formula  space group  method  cell volume per atom [Å^3/atom]
KThPt2  Pmmn  r2SCAN  27.0
In2Zr4N5  P-3m1  r2SCAN  15.0